Computed values

According to r²SCAN, TiTaMo4 (space group F-43m) has a density of 10.02 g/cm³, a mean distance to the nearest neighbour of 2.768 Å, a lattice constant a of 7.404 Å and a mean distance from Mo to its 6 nearest neighbours of 2.618 Å. At the PBEsol level, Sr2CaMgPb2 (space group P21/c) (m/n superlattice, m = 2, n = 2) shows a formation energy of -0.55 eV per atom. According to r²SCAN+rVV10, TiRhCu2Ni2 (space group P-4m2) (m/n superlattice, m = 2, n = 2) has a volume of 12.0 Å³ per atom. According to HSE12, Ba2SrMgSe2S2 (space group Pm) (m/n superlattice, m = 3, n = 3) has a theoretical band gap of 2.97 eV. According to r²SCAN, Pt3PdCoNiSi3Ge3 (space group Pm) (m/n superlattice, m = 1, n = 1) has a density of states within about 0.4 eV of the Fermi level of 0.169 states/eV per atom. At the HSE06 level, MnRhZn2 (space group P4/mmm) (remark: doubtful: it includes the strain energy of another functional's geometry) shows a formation energy of -0.38 eV per atom. At the r²SCAN level, LaAuAlGa2 (space group Imm2) shows a volume of 20.5 Å³ per atom. According to HSE06, Cs2Cd2SbBi (space group P4mm) has a theoretical band gap of 0.00 eV.